Relaxed structures from a DFT study of SiH3SiH2SiH2 adsorbed on Si-terminated NbSi2(10-12) precovered with 9.1 Cl per nm²

They can include metastable forms and reference structures, such as a clean host or a free molecule. Learned potentials proposed many of the starting structures, and made any amorphous part.

A slab (Cl14H7Nb27Si63), relaxed in rev-vdW-DF2 with the first 45 atoms held:
111
Lattice="14.3393 0 0 -4.658 10.7008 0 0 0 27.5" pbc="T T F"
Si 10.837 1.617 6
Si 6.56 2.243 6.037
Si -0.275 5.184 6
Si 9.787 5.81 6.037
Si 2.952 8.751 6
Si -1.325 9.377 6.037
Si 13.782 0.504 6.487
Si 2.67 4.071 6.487
Si 5.897 7.638 6.487
Nb 8.364 0.541 6.881
Si 4.105 1.081 6.863
Nb 11.592 4.108 6.881
Si 7.332 4.648 6.863
Nb 0.479 7.674 6.881
Si 10.559 8.215 6.863
Nb 0.284 2.986 7.313
Nb 3.511 6.553 7.313
Nb 6.738 10.12 7.313
Nb 1.702 0.082 7.744
Nb 4.929 3.648 7.744
Nb 8.156 7.215 7.744
Si 9.119 3.031 7.763
Si -1.993 6.598 7.763
Si 1.234 10.165 7.763
Si 12.238 1.901 8.138
Si 1.126 5.468 8.138
Si 4.353 9.035 8.138
Si 6.803 2.023 8.588
Si 2.526 2.649 8.626
Si 10.03 5.59 8.588
Si 5.753 6.216 8.626
Si -1.082 9.157 8.588
Si 8.981 9.783 8.626
Si 9.748 0.911 9.076
Si -1.364 4.478 9.076
Si 1.863 8.045 9.076
Nb 4.331 0.947 9.47
Si 0.071 1.487 9.451
Nb 7.558 4.514 9.47
Si 3.298 5.054 9.451
Nb 10.785 8.081 9.47
Si 6.525 8.621 9.451
Nb 10.589 3.393 9.901
Nb -0.523 6.96 9.901
Nb 2.704 10.526 9.901
Nb 12.017 0.478 10.326
Si 5.075 3.459 10.35
Nb 0.912 4.078 10.295
Si 8.344 7.005 10.348
Nb 4.112 7.592 10.269
Si -2.778 10.594 10.324
Si 8.22 2.289 10.697
Si 11.448 5.848 10.672
Si 0.306 9.402 10.71
Si 5.91 5.96 11.208
Si 1.714 6.673 11.231
Si 9.226 9.535 11.232
Si 4.956 10.253 11.235
Si 2.733 2.447 11.264
Si 12.826 3.051 11.263
Si 5.736 1.365 11.658
Si 8.946 4.889 11.683
Si -2.165 8.534 11.741
Nb 0.269 1.348 11.991
Nb 3.477 4.978 11.999
Nb 6.758 8.531 11.985
Si 10.406 1.899 12.124
Si -0.664 5.331 12.088
Si 2.458 9.071 12.06
Nb 3.39 0.223 12.437
Nb 6.619 3.76 12.419
Nb 9.796 7.299 12.543
Nb 7.925 0.864 12.836
Nb 11.18 4.484 12.824
Si 4.432 8.011 12.793
Si 1.139 3.64 12.86
Si 12.137 0.487 12.987
Nb 0.134 7.989 12.965
Si 7.406 6.314 13.072
Si 4.208 2.79 13.262
Si -2.151 6.746 13.313
Si -3.577 10.043 13.254
Si 0.995 10.423 13.611
Si 9.002 3.09 13.652
Si 1.213 5.695 13.802
Cl 3.929 6.427 14.201
Si -0.574 1.73 14.33
Si 6.311 9.406 14.264
Cl 6.695 5.088 14.731
Cl 9.966 5.798 14.708
Cl 9.694 8.866 14.7
Cl 2.63 0.066 14.911
Cl 12.463 3.481 14.85
Cl 4.558 10.494 14.915
Cl 6.434 1.199 15.037
Cl -1.424 7.504 15.141
Cl 1.425 8.767 15.129
Cl 3.742 3.064 15.313
Cl 9.142 2.974 15.767
Cl 1.234 5.431 15.893
Cl 6.831 8.739 16.165
Si -0.178 1.313 16.638
H -4.291 10.645 16.868
H 0.887 2.315 16.962
H 11.036 1.16 17.203
H 11.719 4.842 17.429
Si 12.228 1.689 17.929
Si 11.954 3.929 18.583
H 12.412 0.868 19.17
H -1.147 4.362 19.3
H 10.798 4.027 19.524

A slab (Cl14H7Nb27Si63), relaxed in rev-vdW-DF2 with the first 45 atoms held:
111
Lattice="14.3393 0 0 -4.658 10.7008 0 0 0 27.5" pbc="T T F"
Si 10.837 1.617 6
Si 6.56 2.243 6.037
Si -0.275 5.184 6
Si 9.787 5.81 6.037
Si 2.952 8.751 6
Si -1.325 9.377 6.037
Si 13.782 0.504 6.487
Si 2.67 4.071 6.487
Si 5.897 7.638 6.487
Nb 8.364 0.541 6.881
Si 4.105 1.081 6.863
Nb 11.592 4.108 6.881
Si 7.332 4.648 6.863
Nb 0.479 7.674 6.881
Si 10.559 8.215 6.863
Nb 0.284 2.986 7.313
Nb 3.511 6.553 7.313
Nb 6.738 10.12 7.313
Nb 1.702 0.082 7.744
Nb 4.929 3.648 7.744
Nb 8.156 7.215 7.744
Si 9.119 3.031 7.763
Si -1.993 6.598 7.763
Si 1.234 10.165 7.763
Si 12.238 1.901 8.138
Si 1.126 5.468 8.138
Si 4.353 9.035 8.138
Si 6.803 2.023 8.588
Si 2.526 2.649 8.626
Si 10.03 5.59 8.588
Si 5.753 6.216 8.626
Si -1.082 9.157 8.588
Si 8.981 9.783 8.626
Si 9.748 0.911 9.076
Si -1.364 4.478 9.076
Si 1.863 8.045 9.076
Nb 4.331 0.947 9.47
Si 0.071 1.487 9.451
Nb 7.558 4.514 9.47
Si 3.298 5.054 9.451
Nb 10.785 8.081 9.47
Si 6.525 8.621 9.451
Nb 10.589 3.393 9.901
Nb -0.523 6.96 9.901
Nb 2.704 10.526 9.901
Nb 12.025 0.493 10.306
Si 5.083 3.45 10.342
Nb 0.907 4.077 10.286
Nb 4.114 7.598 10.267
Si -2.785 10.574 10.322
Si 8.323 7.02 10.372
Si 8.231 2.287 10.705
Si 11.445 5.854 10.677
Si 0.306 9.409 10.708
Si 2.719 2.422 11.196
Si 5.9 5.967 11.233
Si 1.718 6.679 11.224
Si 9.206 9.548 11.245
Si 4.976 10.243 11.245
Si 12.812 3.035 11.271
Si 5.739 1.352 11.671
Si 8.944 4.888 11.685
Si -2.124 8.513 11.7
Nb 0.296 1.37 11.953
Nb 3.442 4.96 12.01
Si 2.456 9.053 12.042
Si 10.44 1.891 12.133
Si -0.68 5.323 12.086
Nb 6.765 8.556 12.102
Nb 3.385 0.242 12.419
Nb 6.631 3.743 12.424
Nb 9.816 7.311 12.553
Nb 7.94 0.846 12.836
Nb 11.176 4.493 12.831
Si 4.439 8.053 12.82
Si 12.151 0.444 12.938
Si 1.118 3.64 12.852
Nb 0.133 8.003 12.975
Si 4.214 2.78 13.098
Si 7.404 6.308 13.102
Si -3.583 9.979 13.117
Si -2.144 6.758 13.331
Si 1.018 10.391 13.618
Si 9.023 3.064 13.662
Si 1.222 5.705 13.769
Cl 3.884 6.36 14.125
Si -0.597 1.784 14.285
Cl 3.26 1.618 14.71
Cl 6.699 4.993 14.711
Cl 9.946 5.8 14.715
Cl 9.875 8.895 14.735
Si 6.345 9.188 14.676
Cl 12.427 3.497 14.849
Cl 4.52 10.458 14.888
Cl 6.434 1.194 15.039
Cl -1.405 7.562 15.148
Cl 1.484 8.73 15.129
Cl 9.189 2.937 15.767
Cl 1.313 5.424 15.857
Cl 5.796 7.753 16.147
Cl 7.395 10.33 16.162
Si 0.193 1.627 16.53
H 1.34 2.587 16.555
H 0.752 0.263 16.778
H -1.79 5.417 17.419
H 11.59 1.961 17.831
Si 12.991 2.34 18.174
Si -1.249 4.651 18.58
H 0.153 5.087 18.846
H 13.385 1.615 19.426
H -2.082 4.955 19.783

A slab (Cl14Nb27Si60), relaxed in rev-vdW-DF2 with the first 45 atoms held:
101
Lattice="14.3393 0 0 -4.658 10.7008 0 0 0 27.5" pbc="T T F"
Si 10.837 1.617 6
Si 6.56 2.243 6.037
Si -0.275 5.184 6
Si 9.787 5.81 6.037
Si 2.952 8.751 6
Si -1.325 9.377 6.037
Si 13.782 0.504 6.487
Si 2.67 4.071 6.487
Si 5.897 7.638 6.487
Nb 8.364 0.541 6.881
Si 4.105 1.081 6.863
Nb 11.592 4.108 6.881
Si 7.332 4.648 6.863
Nb 0.479 7.674 6.881
Si 10.559 8.215 6.863
Nb 0.284 2.986 7.313
Nb 3.511 6.553 7.313
Nb 6.738 10.12 7.313
Nb 1.702 0.082 7.744
Nb 4.929 3.648 7.744
Nb 8.156 7.215 7.744
Si 9.119 3.031 7.763
Si -1.993 6.598 7.763
Si 1.234 10.165 7.763
Si 12.238 1.901 8.138
Si 1.126 5.468 8.138
Si 4.353 9.035 8.138
Si 6.803 2.023 8.588
Si 2.526 2.649 8.626
Si 10.03 5.59 8.588
Si 5.753 6.216 8.626
Si -1.082 9.157 8.588
Si 8.981 9.783 8.626
Si 9.748 0.911 9.076
Si -1.364 4.478 9.076
Si 1.863 8.045 9.076
Nb 4.331 0.947 9.47
Si 0.071 1.487 9.451
Nb 7.558 4.514 9.47
Si 3.298 5.054 9.451
Nb 10.785 8.081 9.47
Si 6.525 8.621 9.451
Nb 10.589 3.393 9.901
Nb -0.523 6.96 9.901
Nb 2.704 10.526 9.901
Nb 12.011 0.477 10.314
Nb 0.91 4.08 10.291
Si 8.345 7.006 10.348
Nb 4.11 7.595 10.268
Si -2.785 10.601 10.324
Si 5.074 3.46 10.351
Si 8.222 2.29 10.697
Si 11.443 5.851 10.682
Si 0.306 9.404 10.709
Si 5.91 5.964 11.211
Si 1.715 6.679 11.231
Si 9.222 9.543 11.232
Si 4.96 10.256 11.237
Si 2.722 2.455 11.274
Si 12.832 3.052 11.257
Si 5.732 1.367 11.663
Si 8.949 4.89 11.69
Si -2.176 8.538 11.746
Nb 0.27 1.346 11.969
Nb 3.475 4.981 11.999
Nb 6.762 8.533 11.975
Si 10.407 1.886 12.123
Si -0.664 5.34 12.101
Si 2.461 9.071 12.057
Nb 3.384 0.227 12.44
Nb 6.623 3.759 12.421
Nb 9.792 7.304 12.548
Nb 7.926 0.866 12.836
Nb 11.192 4.48 12.84
Si 4.45 8.036 12.798
Si 1.101 3.625 12.876
Si 12.213 0.564 12.991
Nb 0.132 7.998 12.959
Si 7.401 6.32 13.075
Si 4.205 2.799 13.264
Si -2.156 6.75 13.324
Si -3.585 10.052 13.26
Si 0.995 10.424 13.613
Si 9.013 3.089 13.662
Si 1.23 5.706 13.78
Cl 3.934 6.442 14.192
Si 6.372 9.492 14.252
Si -0.473 1.662 14.535
Cl 6.694 5.086 14.728
Cl 9.957 5.812 14.705
Cl 9.703 8.896 14.72
Cl 2.635 0.076 14.912
Cl 12.447 3.505 14.862
Cl 4.571 10.514 14.894
Cl 6.434 1.199 15.034
Cl -1.417 7.521 15.137
Cl 1.432 8.767 15.123
Cl 3.747 3.072 15.311
Cl 9.146 2.972 15.768
Cl 1.241 5.441 15.864
Cl 6.853 8.806 16.152
